Computed values

1. TiAgB (Cmcm), +2.4% biaxial strain in the (100) plane: HSE calculated band gap 0.00 eV
2. In4P3Sb (R3m), on the lattice of In4As3Sb: BLYP calculated band gap 0.00 eV
3. Y2Ni2Sn (Immm): SOGGA calculated band gap 0.00 eV
4. Sc2InN3 (C2/c): DD-r2SCANH calculated band gap 2.57 eV